{"formula": "TaW5Au2", "sg": "P-4m2, tetragonal", "xc": "HSE06 hybrid DFT", "remark": "doubtful: it includes the strain energy of another functional's geometry", "energy of mixing ΔE_mix (reference states: W3Au and Ta3Au, both in space group Pm-3n) [meV per atom]": 4.243}